DFT results

| Compound | Case | Theory | Remark | Free-surface segregation energy, ΔE_seg^FS, relative to substitutional solute in bulk Mo, with the solute where cleavage leaves it (negative = segregation favored) [eV] |
|---|---|---|---|---|
| S at the Σ19 (116)[1-10] symmetric tilt grain boundary in bcc Mo | one solute atom per 0.61 nm² | r2SCAN | not checked against measurements | -4.57 |